Formula; Space group; Case; Theory; Remark; Result
Ge–O bond cleavage in Ge(OH)3-OSiH3 (a cluster model of SiGe oxide) by aqueous HF2⁻; -; 1 additional explicit water molecule(s), etchant 1 mol/L, associative pathway; r2SCAN-D4/SMD//B3LYP-D4; "this method missed its lab check; with so few waters the barrier may be far off"; "free energy of activation ΔG_act (25 °C, max. rise from reactants or any prior minimum) 14.6 kJ/mol; log₁₀(k_TST/s⁻¹) per bond (25 °C, [etchant] = 1 M) 10.2"
Mo(110) (clean); -; "band of the up-and-down vibration of H bonded to three Mo (mixed with the in-plane vibration of H bonded to three Mo; one mode per cell) at the reacting site before the step OMe* + H* → MeOH (earlier: MeOH dissociates at a bond to H), computational cell 1.1 nm² in area"; rev-vdW-DF2; such values missed their lab check in r2SCAN+rVV10; ω_harm 1128 1/cm
amorphous SiO2 with 4.1 F per nm²; -; ligand transfer F* + AlCl2(CH3) → Cl* + AlFCl(CH3), which hands Cl to a top Si atom (originally bonded to 3 O and 1 F), 1.45 nm² cell; r2SCAN+rVV10; "one patch of a glass that a learned potential made; the surface is metastable, as it has a lower form"; d(Cl–Si) of the new bond in the product 2.01 angstrom
monoclinic gallium oxide; -; Be_{Ga}–V_{O}, +1 charge state, on the oxygen site coordinated by 3 Ga at 1.84 to 1.94 Å and the gallium site coordinated by 4 O at 1.84 to 1.87 Å; r2SCAN; such values missed their lab check; "ΔE_B(O 1s) relative to the perfect crystal (initial state, mean of 2 atoms 4.0 Å from the defect centre) 0.22 eV; ΔE_B(O 1s) relative to the perfect crystal (initial state, mean of 2 atoms 4.9 Å from the defect centre) 0.56 eV"
a-GaZnO (Ga:Zn = 2:1); -; O atom (bonded to 2 Ga and 1 Zn at 1.80 to 2.10 Å) (the lower in coupling of 2 such), pristine structure from quench run 7; r2SCAN with semicore states; "such values missed their lab check; a learned potential made the glass; the sign means little, as η is near 1"; ¹⁷O NMR quadrupolar coupling parameter C_Q -4.86 MHz
aqueous reaction of water with the MoO3 model cluster MoO2(OH)-OMoO2OH that breaks the Mo–O bond; -; 1 additional explicit water molecule(s), neat water, hydrolysis pathway; ωB97M-V/SMD//B3LYP-D4; "this method missed its lab check; the metal has fewer neighbors than in many solids, so may react far more easily than its film; the metal may hold too few waters; ωB97M-V's barriers on metals are below measured ones; forms with a further bridge, which can be much lower, were left out"; "gas-phase electronic term ΔE‡_gas of the Gibbs energy of activation at 25 °C -5.5 kJ/mol; continuum solvation contribution to ΔG‡ at 25 °C 51.8 kJ/mol; zero-point component ΔE_ZPE of the Gibbs activation energy at 25 °C -12.0 kJ/mol; thermal enthalpy contribution to ΔG‡ at 25 °C -3.9 kJ/mol; entropic barrier −TΔS‡ at 25 °C 6.3 kJ/mol"
HfZrO4; Pc; Al on Hf's site next to W on Hf's site, polar orthorhombic phase, Hf and Zr in alternate (001) planes, charge 0, spin 1/2, about C1 symmetry, nucleus: Zr with 7 O at 2.01 to 2.35 Å, 3.46 Å from the atom with the most spin; DD-PBE0 on HSE06 geometries; -; net spin within the atom's Voronoi cell 0.004 electrons
splitting of surface-bound Si3H8 into surface-bound SiH3SiH2SiH2 and H on the Co/Si-terminated (100) face of CoSi already carrying 8.5 adsorbed chlorine atoms per square nanometer; -; slab area 1.17 × 10⁻¹⁴ cm² per cell; harmonic transition-state theory on optB88-vdW//rev-vdW-DF2; "the same calculation in rev-vdW-DF2 missed its lab check on clean surfaces' barriers; the surface itself rearranges; it may split as it lands; the layer rearranges into a higher form than its reference, and a lower one may exist"; "base-10 logarithm of the forward reaction rate constant in s⁻¹ at 200 °C -1.4; base-10 logarithm of the forward reaction rate constant in s⁻¹ at 300 °C 0.8; base-10 logarithm of the forward reaction rate constant in s⁻¹ at 400 °C 2.4"
polar Pca2₁ HfO2 containing Lu on 6.25% of cation sites together with compensating O-site vacancies on 1.56% of O sites; -; (111) film, biaxial strain ε = -2%, one quasi-random cation arrangement in a Hf30Lu2O63 cell; HSE06 on r2SCAN+rVV10 geometries; not checked against measurements; theoretical band gap E_g (counting any defect levels) 4.89 eV
aluminum-doped cubic ZnS (space group F-43m), 3.12% Zn-site substitution, 8.0×10²⁰ cm⁻³; -; periodic arrangement of neutral dopant atoms, cell size and shape as in the undoped r2SCAN bulk; r2SCAN; the same calculation in HSE06 missed its lab check; SOC-induced change in the optical effective mass (undoped host, rigid-band approximation, same electron concentration) 0.0 %
cubic rhodium; Fm-3m, #225; tin atoms randomly occupying rhodium lattice sites, c = 12.0/100 per lattice site; r2SCAN on PBEsol geometries; -; "approx. Rh share of PDOS(E_F) 98 %; approx. Sn share of PDOS(E_F) 2 %"
bare (111) face of Pt; -; one impact of a neutral 4 eV Xe atom, target at 0 K, bombarded at 45° to the normal, line of incidence 0.89 and 1.11 Å from two Pt atoms in the top surface plane; RPBE molecular dynamics; "not checked against measurements; one trajectory, not a mean"; "Xe projectile depth at deepest penetration (from the topmost host atom, positive downward) -2.15 angstrom; highest recoil energy among substrate atoms 0.62 eV"
InGaZnO4 (R3m) with Se on 11.1% of the Ga sites (1.4×10²¹ cm⁻³); -; crystal with Ga and Zn in separate layers, periodic array of neutral dopants, at the undoped r2SCAN lattice, site symmetry m, no spin-orbit coupling; TASK on r2SCAN geometries; "not checked against measurements; another form is close in energy, and other methods may prefer it"; "total magnetization per dopant atom 1 μ_B; Se magnetic moment 0.45 μ_B; magnetic moment on the atoms neighboring Se 0.28 μ_B"
polar Pca2₁ Hf0.5Zr0.5O2 with cation-site La and anion-site H fractions of 3.12% and 1.56% respectively; -; at zero stress, one Zr16Hf15LaO63H SQS realization, spatially uniform switching, roles of polar and spacer layers exchanged; HSE06 on r2SCAN+rVV10 geometries; another path to the same state is lower; theoretical band gap E_g (at the transition state) 5.94 eV
3C-silicon carbide; -; Si_{i} center, 3C polytype, charge +3, spin 1/2, about C3v symmetry, nucleus: Si with 4 C at 1.81 to 2.01 Å and 1 Si at 2.40 Å, 2.4 Å from the atom with the most spin, mean of 3 alike; HSE06; the cell is far too small for this state; "net spin within the atom's Voronoi cell 0.027 electrons; atomic s spin population ρ_s (PAW sphere) 0.001 electrons; PAW-sphere p spin population of the atom 0.008 electrons; N_d↑ − N_d↓ in the atom's PAW sphere 0.002 electrons"
Ga vacancy with added H near the interface of SiO2 on the polar faces of GaN; -; in the GaN, 3.3 Å away from interface 1 with SiO2, gallium face (0001); HSE06; "one site in one model; not checked against measurements"; "H binding energy at fixed charge state q = 0 (free-atom reference, positive = bound) 4.86 eV; H binding energy at fixed charge state q = -1 (free-atom reference, positive = bound) 4.90 eV; H binding energy at fixed charge state q = -2 (free-atom reference, positive = bound) 5.03 eV; binding energy with respect to free atomic hydrogen for a mid-gap Fermi level in GaN (positive means favourable) 4.97 eV; BE w.r.t. free H atom (positive = bound, E_F at GaN CB edge) 4.01 eV"
bare monoclinic ZrO2(-111); -; "surface Zr atom (bonded to H and 6 O; 0.9 Å below the adsorbate-free surface's top heavy atom; one of 2 alike) beside intact adsorbed SiH4, coverage 0.75 per nm²"; r2SCAN on r2SCAN+rVV10 geometries; at best metastable, as a reacted form is lower; "ground-state q_Bader(Zr) 2.60 e; net Bader charge of the core-ionized zirconium atom, core-hole charge included 2.61 e; range of initial-state Zr 3d5/2 core-level shifts among like atoms (max − min) 0.12 eV"
ferroelectric orthorhombic hafnium oxide; -; Al_{Hf}–Ta_{Hf}, charge +1, spin 1/2, about C1 symmetry, nucleus: O with 1 Al at 1.96 Å and 2 Hf at 2.04 to 2.17 Å, 2.4 Å from the atom with the most spin; HSE06; the electron may be partly the host's own; "isotropic hyperfine parameter a for ¹⁷O -29.7 MHz; axial component of the ¹⁷O hyperfine tensor, (A∥ − A_iso)/2 -25.3 MHz; e²qQ/h for ¹⁷O -1.75 MHz; η 0.51; net spin within the atom's Voronoi cell 0.149 electrons; atomic s spin population ρ_s (PAW sphere) 0.005 electrons"
an O vacancy with added NH near the interface of amorphous HfO2 on amorphous In2O3; -; 5.4 Å into the amorphous HfO2 from interface 1; r2SCAN; "one site in one model; a nearby site is lower; a lower state of another sort isn't counted; a lower structure may be missing; the passivant doesn't stay bonded at the defect; includes a wider rearrangement of the stack; an unsure charge correction; its depth differs with its charge; not checked against measurements"; "E_b vs. free NH radical (E_F = E_VBM of a-In2O3, positive if bound) 5.25 eV; binding energy with respect to the gas-phase NH radical (positive when bound) for a Fermi level in the middle of the amorphous In2O3 band gap 3.05 eV"
Al(CH3CH(CH2)CH3)3 adsorbed on Al/Ni-terminated NiAl(110) precovered with 1.2 iPr-amd per nm²; -; 1.64 nm² cell, iPr-amd: N,N'-diisopropylacetamidinate; rev-vdW-DF2; it may split as it lands; "d_max(Al-C) within the adsorbate 2.00 angstrom; longest C–C bond in the adsorbed species 1.54 angstrom"
Ti-doped m-Hf0.75Zr0.25O2 (P21/c), 3.12 cat% Ti; -; 0 GPa, Hf23Zr8TiO64 quasirandom supercell, single configuration; PBEsol; not checked against measurements; "pseudocubic short-axis length 5.097 angstrom; second-longest pseudocubic lattice parameter 5.174 angstrom; pseudocubic long-axis length 5.275 angstrom"
reaction Hf(N(CH3)2)3(Cp)* + H* → Hf(N(CH3)2)2(Cp)* + HN(CH3)2* on Si-terminated HfSi(210) (axes b < c < a); -; -; RPBE//rev-vdW-DF2; only an estimate, as no saddle converged; activation energy relative to the separately adsorbed reactants 1.77 eV
a-InGaZnO (In:Ga:Zn = 2:1:1); -; "H atom (of a hydroxyl; nearest O at 0.972 and 2.41 Å; its O has Zn at 2.08 Å (which has 4 O), In at 2.17 Å (6 O), Zn at 2.21 Å (6 O)) at interstitial H (charge +1; as a hydroxyl; nearest metals Zn at 2.5 Å, In at 2.6 Å, Zn at 2.7 Å, Ga at 2.9 Å and Zn at 2.9 Å)"; r2SCAN; "such values missed their lab check, which had only other elements; a learned potential made the glass; includes a lasting rearrangement of the glass"; "²H NMR quadrupolar coupling parameter C_Q 0.282 MHz; quadrupole asymmetry parameter η 0.05"
isolated slab with 6 metal-atom layers built from bulk antipolar Pbca ZrO2 in the (001) orientation; -; indexed on a 10.1 × 5.3 × 5.1 Å cell, clean surfaces, 1 La substituting for Zr and 1 interstitial H per 53 Å² cell, dopants in the surface cation layer; r2SCAN+rVV10; "not checked against measurements; includes a lasting rearrangement of the host"; "mean doping-induced bond-vector change in cation layer 1 from the dopant-side face 0.52 angstrom; mean doping-induced bond-vector change in cation layer 2 from the dopant-side face 0.21 angstrom; mean doping-induced bond-vector change in cation layer 3 from the dopant-side face 0.04 angstrom; mean doping-induced bond-vector change in cation layer 4 from the dopant-side face 0.02 angstrom; mean doping-induced bond-vector change in cation layer 5 from the dopant-side face 0.01 angstrom; mean doping-induced bond-vector change in cation layer 6 from the dopant-side face 0.00 angstrom"
Si(100)-(2×1), with one H on each dimer atom; -; "band of the Hf-N stretch of N bonded to two C and Hf (mixed with the rock of CH3 bonded to C; skeletal bend at N bonded to two C and Hf; one mode per cell) at the reacting site after the step Si-H* + Hf(NEt2)4 → Si-Hf(NEt2)3* + HNEt2, 1.2 nm² cell"; PBEsol; the product may have lower forms; ω_harm 442 1/cm
CH3O adsorbate on Al-terminated Al3Ta(110) bearing 10.8 O atoms nm⁻²; -; slab area 1.4 × 10⁻¹⁴ cm² per cell; rev-vdW-DF2; "the surface itself rearranges; the layer rearranges into a lower form than its reference; the layer has a lower arrangement that the search missed"; "shortest O–Al bond length between adsorbate and surface 1.81 angstrom; d_C–H of the adsorbed species 1.10 angstrom; d_C–O of the adsorbed species 1.45 angstrom"
W(NtBu)2(NMe2)2 adsorbed on fluorinated bixbyite Y2O3(111), with 3.1 bridging F per nm²; -; intact molecule, surface coverage 0.52 nm^-2; r2SCAN+rVV10; -; "deformation energy of the surface 0.68 eV; adsorbate deformation energy 1.91 eV; interaction energy between the distorted adsorbate and distorted surface -4.88 eV; nonlocal vdW term of the adsorption energy -1.12 eV"
gaseous Si(NEtMe)(OMe)3; -; name: (ethylmethylamino)trimethoxysilane; G0W0@ωB97X-D3(BJ)//ωB97X-D3(BJ); -; vertical ionization energy from occupied level 19 (counted from the HOMO, degenerate levels as one) 19.8 eV
bare AlN(10-10); -; "surface Al atom (bonded to 3 N, and to Cl of the adsorbate; 0.1 Å below the adsorbate-free surface's top heavy atom) beside intact adsorbed Cl2, coverage 1.08 per nm²"; HSE06 ΔSCF on r2SCAN+rVV10 geometries; "its lab check passed, but had no case like this; its calibration, in a metal, may not carry over; at best metastable, as a reacted form is lower"; BE(Al 2p3/2) relative to E_vac of the surface prior to adsorption (single-line experimental calibration) 78.30 eV
rhombohedral indium gallium zinc oxide; R3m, #160; Hf_{Zn} center, ordered host, 1×10²⁰ defects per cm³ in charge state +2, excluding free-carrier scattering; r2SCAN + T-matrix and Boltzmann transport; "this method missed its lab check on dopants that give free carriers; the defect's scattering is probably a little low; the real, disordered material conducts heat much less well"; c-axis lattice thermal conductivity κ_L at 300 K 14.6 W/m·K
defect complex of La_Al and H near the interface of amorphous Al2O3 on amorphous InGaZnO4; -; z = 1.1 Å into amorphous Al2O3, with z = 0 at interface 1; HISS; "one site in one model; shallow levels aren't counted; includes a wider rearrangement of the stack"; Fermi-level-independent charge state in the band gap of amorphous InGaZnO4 1 e
tetragonal ditungsten nitride; I4_1/amd, #141; free-standing wire, 0.57 nm across and running along [100],, 9-atom W6N3 repeat unit; r2SCAN; "partly reconstructed from the ideal cut; magnetic here, unlike the bulk, perhaps spuriously"; "mean change in bond length after relaxation, relative to the as-cut structure 3.5 %; maximum transverse internuclear separation d_max in the wire 4.5 angstrom"